rhombohedral Li2NbBiO6 (No. 146) / vdW-DF / calculated widest band gap in the vicinity of the Fermi level: 2.103 eV / calculated energy separation between the highest filled and lowest empty states: 1.617 eV